At the r²SCAN on HSE06 geometries level, Va(Al) in sapphire (Al2O3) (charge +1, spin 1, about C1 symmetry, nucleus: O with 3 Al at 1.87 to 1.93 Å, with the most spin, mean of 2 alike) (remark: the state is in doubt) shows a quadrupole coupling eQVzz/h of ¹⁷O of -11.5 MHz and a net spin on the atom (in its Voronoi cell) of 0.705 electrons.
At the r²SCAN on HSE06 geometries level, N on O's site in InGaZnO4 (P2/m) (Ga and Zn ordered in rows, charge +1, spin 1, on the O site with 2 Ga and 2 Zn at a mean 1.99 Å, about Cs symmetry, nucleus: O with 2 Ga at 1.88 to 1.94 Å and 1 Zn at 2.05 Å, 2.83 Å from the atom with the most spin, mean of 2 alike) (remark: this charge is never the stable one; the sign means little, as η is near 1) shows a quadrupole coupling eQVzz/h of ¹⁷O of 3.40 MHz.
At the r²SCAN on HSE06 geometries level, Va(O)-Va(Si) in zircon-type HfSiO4 (charge -3, spin 1/2, about Cs symmetry, nucleus: O with 1 Si at 1.62 Å and 2 Hf at 2.14 to 2.24 Å, 2.14 Å from the atom with the most spin) (remark: the sign means little, as η is near 1) shows a quadrupole coupling eQVzz/h of ¹⁷O of -2.70 MHz.
According to r²SCAN on HSE06 geometries, N(O)-N(O) in monoclinic HfO2 (P2_1/c) (charge +1, spin 1/2, on the O site with 3 Hf at a mean 2.08 Å and the O site with 3 Hf at a mean 2.08 Å, about C1 symmetry, nucleus: O with 4 Hf at 2.15 to 2.26 Å, 5.03 Å from the atom with the most spin) has a quadrupole coupling eQVzz/h of ¹⁷O of -0.83 MHz and a net spin on the atom (in its Voronoi cell) of 0.008 electrons.
According to r²SCAN on HSE06 geometries, Zr(Si)-O(i) in alpha-quartz SiO2 (charge +2, spin 1, about C1 symmetry, nucleus: O with 2 Si at 1.57 to 1.65 Å, 3.31 Å from the atom with the most spin) has a quadrupole coupling eQVzz/h of ¹⁷O of -4.92 MHz and a net spin on the atom (in its Voronoi cell) of 0.016 electrons.
According to r²SCAN on HSE06 geometries, C(i) in monoclinic ZrO2 (P2_1/c) (charge +3, spin 1/2, about C1 symmetry, nucleus: O with 4 Zr at 2.10 to 2.32 Å, 2.48 Å from the atom with the most spin) (remark: this charge is never the stable one) has a quadrupole coupling eQVzz/h of ¹⁷O of -1.24 MHz and a net spin on the atom (in its Voronoi cell) of 0.039 electrons.
According to r²SCAN on HSE06 geometries, Fe(Ga) in beta-Ga2O3 (charge 0, spin 5/2, on the Ga site with 6 O at a mean 2.00 Å, about Cs symmetry, nucleus: O with 3 Ga at 1.86 to 2.07 Å and 1 Fe at 2.05 Å, 2.05 Å from the atom with the most spin) has a quadrupole coupling eQVzz/h of ¹⁷O of -2.62 MHz and a net spin on the atom (in its Voronoi cell) of 0.096 electrons.
At the HSE06 level, Va(O) in rutile TiO2 (P4_2/mnm) (charge 0, spin 1, about C1 symmetry, nucleus: O with 3 Ti at 1.87 to 2.03 Å, 2.03 Å from the atom with the most spin, the lower in isotropic coupling's size of 2 such) (remark: the sign means little, as η is near 1) shows a quadrupole coupling eQVzz/h of ¹⁷O of -1.26 MHz and a field-gradient asymmetry η of 0.91.
At the r²SCAN on HSE06 geometries level, Va(In) in bixbyite In2O3 (charge -2, spin 1/2, on the In site with 6 O at a mean 2.19 Å, about C1 symmetry, nucleus: O with 3 In at 2.09 to 2.15 Å, 3.04 Å from the atom with the most spin) (remark: this charge is never the stable one) shows a quadrupole coupling eQVzz/h of ¹⁷O of 1.90 MHz and a net spin on the atom (in its Voronoi cell) of 0.103 electrons.
According to r²SCAN on HSE06 geometries, Ga(Zn)-Va(Zn) in zinc oxide (ZnO) (charge +1, spin 1, about Cs symmetry, nucleus: O with 3 Zn at 2.00 to 2.01 Å, with the most spin, mean of 2 alike) has a quadrupole coupling eQVzz/h of ¹⁷O of -7.05 MHz and a net spin on the atom (in its Voronoi cell) of 0.581 electrons.
At the r²SCAN on HSE06 geometries level, Fe(Hf) in hafnium zirconium oxide (HfZrO4) (Pc) (polar orthorhombic phase, Hf and Zr in alternate (001) planes, charge +2, spin 2, about C1 symmetry, nucleus: O with 1 Fe at 1.85 Å, 2 Zr at 2.19 to 2.65 Å and 1 Hf at 2.35 Å, 1.85 Å from the atom with the most spin) (remark: a lower, rearranged state exists; the ground state is unsure) shows a quadrupole coupling eQVzz/h of ¹⁷O of -5.82 MHz and a net spin on the atom (in its Voronoi cell) of 0.076 electrons.
According to r²SCAN on HSE06 geometries, N(O) in quartz-type GeO2 (charge +1, spin 1, about C1 symmetry, nucleus: O with 2 Ge at 1.72 to 1.76 Å, 2.85 Å from the atom with the most spin) (remark: a lower, rearranged state exists) has a quadrupole coupling eQVzz/h of ¹⁷O of -7.27 MHz and a net spin on the atom (in its Voronoi cell) of 0.022 electrons.
At the r²SCAN on HSE06 geometries level, a vacancy of N next to interstitial H in Si2N2O (Cmc21) (charge +1, spin 1/2, about C1 symmetry, nucleus: O with 2 Si at 1.60 to 1.66 Å, 1.6 Å from the atom with the most spin) (remark: this charge is never the stable one) shows a quadrupole coupling eQVzz/h of ¹⁷O of -5.29 MHz and a net spin on the atom (in its Voronoi cell) of 0.035 electrons.